DFT results

- V_O near the orthorhombic Hf0.5Zr0.5O2(100)/amorphous SiO2 interface, 0.7 Å deep in the a-SiO2 layer measured from interface 2, bonded to 1 Hf and 1 Si: r²SCAN (remark: one site in one model; shallow levels aren't counted; includes a wider rearrangement of the stack; probably a metastable form) preferred charge state with EF at the top of the valence band of orthorhombic Hf0.5Zr0.5O2 2 e